Computed values

* O vacancy with added H and F near the interface of amorphous SiO2 on amorphous InGaZnO4, in the amorphous SiO2, 1.6 Å away from interface 1: TASK (remark: one site in one model; shallow levels aren't counted; includes a wider rearrangement of the stack) stable charge across the gap of amorphous InGaZnO4 2 e